{"formula": "TaNbGe", "sg": "Fmmm", "case": "+2% uniaxial strain along [001], other dimensions held", "xc": "DFT-r2SCAN", "softest optical mode frequency at q = 0 (negative if unstable) [cm^-1]": 72.76}
{"formula": "CoPtBr₆", "sg": "R3̄", "xc": "DFT-r2SCAN", "softest optical mode frequency at q = 0 (negative if unstable) [cm^-1]": 62.11}